Crystal	Space group	System	Method	Remark	Result
CuCoB2O5	P-1	-	r2SCAN+U	-	volumetric mass density 4.24 g/cm^3; ΔE vs. competing phases 86 meV per atom
HfTi	Pm-3m	-	PBEsol	-	formation energy 0.13 eV atom⁻¹
ZnAl₂S₄	P2₁	-	r2SCAN, harmonic	-	r2SCAN frequency of the lowest optical mode at Γ (negative values denote imaginary frequencies) 38 cm⁻¹; r2SCAN frequency of the highest-lying Γ phonon before the LO-TO correction 532 cm⁻¹; DFT (r2SCAN) frequency of the lowest-lying period-doubling lattice mode (imaginary taken as negative) 23 cm⁻¹; r2SCAN most negative phonon frequency (0 if no imaginary modes) 0 cm⁻¹; upper limit of the r2SCAN phonon spectrum 544 cm⁻¹; average phonon frequency ⟨ω⟩ calculated with r2SCAN 257 cm⁻¹
Mg3TaO5	P1	-	r2SCAN	-	formation energy -2.92 eV atom⁻¹
Ni₃Pd₄Zn	P4/mmm	double counting: fixed, bands: r2scan, kelvin: 600	r2SCAN+DMFT at 600 K with a fixed double counting, paramagnetic	-	paramagnetic DMFT band gap 0.0 eV; maximum persistent local moment μ_loc (one Cartesian component, paramagnetic DMFT) 0.50 Bohr magnetons; largest instantaneous local magnetic moment along one axis from DMFT 1.04 Bohr magnetons
BeBH₄	C2/m	-	r2SCAN	-	magnetic moment per atom 0.00 μ_B/atom
CoF3	Cmmm	bands: r2scan	constrained RPA (on r2SCAN's bands without spin)	-	cRPA Hubbard U for the frontier d bands 5.1 eV; Hund's exchange JH of the frontier d bands from constrained RPA 0.47 eV; cRPA U/W ratio of the frontier d bands 1.03
VMo₂O₅	Cc	-	r2SCAN+U	-	bulk modulus 196 GPa
KCuNiF₆	P4/nmm	(101) facet	r2SCAN+U	-	IP 8.38 eV
VAu₅BeSb₃	P4/m	-	r2SCAN+rVV10	-	volumetric mass density 12.58 g/cm^3; ΔE vs. competing phases 92 meV per atom; cohesive energy (E_coh) 3.65 eV atom⁻¹; total DOS at the Fermi energy 0.36 per eV per atom
VMoCoAgZnSi	P1	-	r2SCAN	the magnetic order is undecided	magnetic moment per atom 0.01 μ_B/atom
ZnNi3S4	Cmc21	-	r2SCAN+rVV10	-	magnetic moment per atom 0.00 μ_B/atom
Ru₂O₅	Pnma	-	r2SCAN	-	shear modulus of elasticity 101 GPa; E-modulus 255 GPa
MnFeSi₂	P2₁	(111̄) facet	r2SCAN	-	surface energy 2.01 J m-2
Mg₂MnRuN₄	C222₁	-	r2SCAN	-	largest site-resolved magnetic moment 2.59 Bohr magnetons; magnetisation μ0M 0.00 T; magnitude of the spin polarization at the Fermi level 0.00 %; E(lowest non-FM order) − E(FM) -10.4 meV per magnetic atom
Mg₃BiAs₂P	P3m1	-	r2SCAN+rVV10	-	formation energy -0.54 eV atom⁻¹